DFT results

With DFT (PBEsol), we obtain for Ruddlesden-Popper Sr2MoO4 (pressurized to 2 GPa) an average DOS within approximately ±0.2 eV of the Fermi level of 0.345 states/eV per atom.

With DFT (r2SCAN), we obtain for CaHgH3 [R3c] an average DOS within approximately ±0.2 eV of the Fermi level of 0.176 states/eV per atom.

With DFT (PBE), we obtain for bismuth nickelate (BiNiO3) [P4mm] (pressurized to 6 GPa) an average DOS within approximately ±0.2 eV of the Fermi level of 0.287 states/eV per atom.

With revPBE, we obtain for MoZrN2 [P4/mmm] (lattice parameters set to HfZrN2 values) an average DOS within approximately ±0.2 eV of the Fermi level of 0.752 states/eV per atom and an avg. Fermi velocity vF of 4.531 10⁵ m/s.

Calculations on TiNb3C2N2 [R3m] with DFT (PBEsol) yield an average DOS within approximately ±0.2 eV of the Fermi level of 0.321 states/eV per atom.

Calculations on rutile-type iridium oxide (-4.5% [001] uniaxial strain) with DFT (PBE) yield an average DOS within approximately ±0.2 eV of the Fermi level of 0.479 states/eV per atom.

With DFT (PBE), we obtain for TaNb2C3 [P-3m1] (lattice parameters set to TaNb2N3 values) an average DOS within approximately ±0.2 eV of the Fermi level of 0.328 states/eV per atom.

With DFT (PBEsol), we obtain for ditantalum nitride (Ta2N) [P-3m1] an average DOS within approximately ±0.2 eV of the Fermi level of 0.374 states/eV per atom and an avg. Fermi velocity vF of 6.566 10⁵ m/s.

Calculations on AgNi2Al [F-43m] (pressurized to 3 GPa) with optB88-vdW yield an average DOS within approximately ±0.2 eV of the Fermi level of 0.560 states/eV per atom and an avg. Fermi velocity vF of 5.811 10⁵ m/s.

Calculations on TiSi2C3 [Imm2] with r2SCAN+rVV10 yield an average DOS within approximately ±0.2 eV of the Fermi level of 0.395 states/eV per atom.

Calculations on ordered Si1.5Sn0.5C [P3m1] (-1.2% biaxial strain parallel to (0001)) with DFT (PBE) yield an average DOS within approximately ±0.2 eV of the Fermi level of 0.109 states/eV per atom, a strain-induced change in total energy of 2.653 meV/atom and an average of the two in-plane principal stresses (tension taken as positive) of -2.247 GPa.

With DFT (PBE), we obtain for CsB2C6 [Amm2] (+1.6% [010] uniaxial strain) (remark: doubtful: the k-mesh, or the interpolation on it, may be too coarse) an average DOS within approximately ±0.2 eV of the Fermi level of 0.234 states/eV per atom.

Calculations on TiTaW2Mo4 [R-3m] with DFT (PBE) yield an average DOS within approximately ±0.2 eV of the Fermi level of 0.612 states/eV per atom.

With DFT (PBE), we obtain for antiperovskite Sc3InN [Pm-3m] an average DOS within approximately ±0.2 eV of the Fermi level of 0.449 states/eV per atom.

With DFT (r2SCAN), we obtain for gamma-titanium aluminide (lattice parameters set to TiGa values) an average DOS within approximately ±0.2 eV of the Fermi level of 0.788 states/eV per atom, an avg. Fermi velocity vF of 4.122 10⁵ m/s, a polycrystalline shear modulus in the Voigt-Reuss-Hill approximation of 82.11 GPa, a Young's modulus (Voigt–Reuss–Hill average) of 206.2 GPa, an elastic stiffness coefficient c11 of 233.6 GPa and an elastic stiffness coefficient c12 of 77.17 GPa. In experiments on unstrained TiAl (γ, P4/mmm), the shear modulus is 70.1 GPa and the Young's modulus is 175 GPa.

Calculations on CoNiGeSi [P21] (+1.5% biaxial strain parallel to (010)) with DFT (PBEsol) yield an average DOS within approximately ±0.2 eV of the Fermi level of 0.456 states/eV per atom, a strain-induced change in total energy of 4.515 meV/atom and an average of the two in-plane principal stresses (tension taken as positive) of 4.174 GPa.